{"compound": "vacancy on the O sublattice at the 180° ferroelectric domain wall on (010) in polar orthorhombic (Pca2₁) HfO2", "system": "with the tetragonal pattern kept and the polar layers in register, at -1% biaxial strain across the polar axis, charge 0, defect at (0.25, 0.25, 0.25) of the non-polar parent's cell, 4-fold O site, one defect per 53 Å² of wall, wall moving with oxygen staying in its cation tetrahedron", "method": "HSE06 on r2SCAN+rVV10 geometries", "remark": "not checked against measurements", "activation energy for the domain wall to step through the defect (easier direction) [eV]": 0.152, "energy barrier for the domain wall to step through the defect in the harder direction [eV]": 0.254, "Ea for domain-wall motion past the defect (overall, easy direction) [eV]": 0.269, "overall barrier to wall passage through the defect, higher-barrier direction [eV]": 0.270, "ΔE‡ for motion of the undefected domain wall, same area of wall [eV]": 0.193}